CH₂C(C)CHC(a) → CH₂CCHC(a) + C(a) on Ru(0001) precovered with 9.8 × 10¹⁴ O atoms/cm², supercell area of 1.02 nm² by r2SCAN+rVV10//rev-vdW-DF2 (remark: not checked against measurements; the layer rearranges into a higher form than its reference, and a lower one may exist) -> reaction energy (each species adsorbed separately) 0.96 eV
surface reaction BI₃_ads → BI₂_ads + I_ads on Mo(110) with 23.2 × 10¹⁴ cm⁻² of preadsorbed B, supercell area of 1.12 nm² by RPBE//rev-vdW-DF2 (remark: not checked against measurements; an adsorbed state may be short-lived) -> reaction energy (each species adsorbed separately) -0.82 eV
surface reaction H₂O(ads) + O(ads) → 2 OH(ads) on Ni/Si-terminated NiSi(111) by RPBE//rev-vdW-DF2 (remark: not checked against measurements) -> reaction energy (each species adsorbed separately) -1.06 eV
the reaction CHCHCHCHCCHC* + O* → CCHCHCHCCHC* + OH* on Rh(111) by RPBE//rev-vdW-DF2 (remark: not checked against measurements) -> reaction energy (each species adsorbed separately) 0.17 eV
amorphous SiO₂ film surface with an areal OH density of 4.1/nm², reaction O-[C5H13O2Si]* + HfCp(NMe2)3 → O-Hf(C5H5)(NMe2)2* + [C5H13O2Si]NMe2 (HfCp(NMe2)3 = (cyclopentadienyl)tris(dimethylamido)hafnium) at a full inhibitor layer of trimethoxy(propyl)silane (bound by Si(nPr)(OMe)3 + H* → SiC5H13O2* + CH4O; 2.8 per nm²), less one molecule per cell,, surface cell area 1.45 nm² by ωB97M-V//r2SCAN+rVV10 (remark: not checked against measurements; one patch of a glass that a learned potential made; the separated products may be too high; the slab has a lower form) -> reaction energy (from the separated reactants to the separated products) 0.03 eV
Mo(PF₃)₄(ads) → Mo(PF₃)₃(ads) + PF₃(ads) on Mo₃Si(110) with Si termination by rev-vdW-DF2 (remark: this method puts whole depositions too far uphill) -> reaction energy (each species adsorbed separately) -1.24 eV
Co(0001) surface with a full monolayer of hydrogen adsorbed at fcc sites, reaction H2 → H* + H*, surface cell area 0.84 nm² by RPBE//r2SCAN+rVV10 (remark: not checked against measurements) -> reaction energy (from the separated reactants to the adsorbed products) 1.54 eV
bare (110) face of tungsten, reaction Hthd → C11H19O2* + H* (in which further bonds part too; Hthd = 2,2,6,6-tetramethyl-3,5-heptanedione (enol)), surface cell area 1.48 nm² by RPBE//r2SCAN+rVV10 (remark: not checked against measurements; other bonds change too) -> reaction energy (from the separated reactants to the adsorbed products) -0.28 eV
Si(111) with every top Si atom bearing a single H, etch step (*Si)SiH3 + H(g) → *Si• + SiH4(g) (H• breaking the last Si-Si back bond; once the site has reacted with 2 H2), 1.15 nm² supercell by r2SCAN+rVV10 (remark: not checked against measurements; its electronic state is in doubt) -> reaction energy (from the separated reactants to the adsorbed products, before desorption) -1.96 eV, desorption energy of the gaseous product 0.21 eV
the reaction CH3N* → CH2N* + H* on Si-terminated ZrSi2(021) (axes c < a < b) by rev-vdW-DF2 (remark: not checked against measurements) -> reaction energy (each species adsorbed separately) 0.21 eV
the reaction CH3N(CH)CH2* → CH3N(CH)CH* + H* on Ir(111) by optB88-vdW//rev-vdW-DF2 (remark: not checked against measurements) -> reaction energy (each species adsorbed separately) -0.16 eV